The initial uptake of tricarbonyl(trimethylenemethane)ruthenium after the inhibitor butylphosphonic acid (100 Pa; a layer with a one-molecule gap in each cell wherever it stays) on 2×1 reconstruction of Si(100) saturated with one H per dimer atom, compared against amorphous SiO2 carrying 4.1 OH per nm² (precursor at 10 Pa) was studied in transition-state theory on ωB97M-V//r²SCAN+rVV10 (no better than guessing on published processes) (remark: r2SCAN+rVV10 missed its lab check on sticking probabilities; first steps on ideal surfaces, not a film's selectivity; one patch of a glass that a learned potential made; the reference surface relaxed to a lower form; the slab has a lower form; this approach missed its lab check on selectivity; uptake on H-terminated Si is rough; uptake on SiO2 may be too high), where its log10 of the uptake rate on hydrogen-terminated silicon relative to SiO2 at 150 °C equals -1.5, its log10 of the uptake rate on hydrogen-terminated silicon relative to SiO2 at 250 °C equals -0.8 and its log10 of the uptake rate on hydrogen-terminated silicon relative to SiO2 at 350 °C equals -0.3.